DFT results

With PBE+U, we obtain for Ba4ZrMn3O12 [R-3m] a volume of 13.8 Å³/atom.